Simulation summary

H-terminated Si(111) (one H per surface Si atom), etch step (*Si)3SiBr + Br2(g) → (*Si)2SiBr2 + *SiBr (Br2 breaking the Si-Si back bond), 1.15 nm² cell by r2SCAN+rVV10 => vibrational zero-point correction to ΔE‡ with respect to the pre-reaction adsorption complex 0.00 eV, zero-point energy correction to the TS energy with respect to the isolated reactants 0.01 eV, ZPE correction to E_ads (before reaction) 0.01 eV